Computed values

| Crystal | Space group | Theory | Remark | Magnetic moment per atom [μB per atom] |
|---|---|---|---|---|
| Ac3Sn | Pm-3m | r2SCAN meta-GGA | - | 0.00 |
| Mg2S5Zr2 | P-3m1, No. 164 | r2SCAN meta-GGA | - | 0.00 |
| BaZrO3 | Imma | r2SCAN meta-GGA | - | 0.00 |
| As4In3KLi2 | I-4m2, No. 119 | r2SCAN meta-GGA | - | 0.00 |
| AsVZr | I4/mmm, No. 139 | DFT (PBEsol) | - | 0.00 |
| AlCsS4Si | I-4, No. 82 | r²SCAN+rVV10 | - | 0.00 |
| Ba2F2Se3Si | Pnma, No. 62 | r2SCAN meta-GGA | - | 0.00 |
| 2H-SSeW | P63mc, No. 186 | r2SCAN meta-GGA | - | 0.00 |
| Ca2AsCl | R-3m | r²SCAN+rVV10 | - | 0.00 |
| Br6SZn4 | F-43m, No. 216 | r²SCAN+rVV10 | - | 0.00 |
| Au3Rb | P6/mmm, No. 191 | r2SCAN meta-GGA | - | 0.00 |
| K2Li2Se4Si | P2/c, No. 13 | r2SCAN meta-GGA | - | 0.00 |
| Cu2HPd2 | P4/mmm, No. 123 | r2SCAN meta-GGA | - | 0.00 |
| GeWN2S | P3m1 | r2SCAN meta-GGA | - | 0.00 |
| BrGaO | Pmmn, No. 59 | r²SCAN+rVV10 | - | 0.00 |
| Re2Si2Th | I4/mmm, No. 139 | r2SCAN meta-GGA | - | 0.00 |
| I4Nb10O23 | Cmm2, No. 35 | r²SCAN+rVV10 | - | 0.00 |
| YbIn2Sn | P4/mmm | r2SCAN meta-GGA | - | 0.00 |
| PtSe | P42/mmc, No. 131 | r2SCAN meta-GGA | - | 0.00 |
| BNa3Pt2 | P4/mbm, No. 127 | r2SCAN meta-GGA | - | 0.00 |
| P2Pd3S8 | P-3m1, No. 164 | HSE06 hybrid DFT | - | 0.00 |
| KSScSe | P2/m, No. 10 | r²SCAN+rVV10 | - | 0.00 |
| MoTeSe | Pnnm | HSE06+D3 | - | 0.00 |
| BC2Ti3 | R-3m, No. 166 | r2SCAN meta-GGA | the magnetic order is undecided | 0.00 |
| SrBi3 | I4/mmm | r2SCAN meta-GGA | - | 0.00 |
| Co2FeLiO4 | I-42m, No. 121 | r2SCAN meta-GGA | - | 0.12 |
| AuCaSi | P63/mmc, No. 194 | r2SCAN meta-GGA | - | 0.10 |
| BaGe2Mg2 | P4/nmm, No. 129 | r2SCAN meta-GGA | - | 0.00 |
| CdLiMg | I4mm, No. 107 | r2SCAN meta-GGA | - | 0.00 |
| HSTa | R-3m, No. 166 | r2SCAN meta-GGA | - | 0.00 |
| ScGaSb2O6 | R3 | r²SCAN+rVV10 | - | 0.00 |
| ordered Sn0.5Si0.5O2 | Cmmm, No. 65 | HSE06 hybrid DFT | - | 0.00 |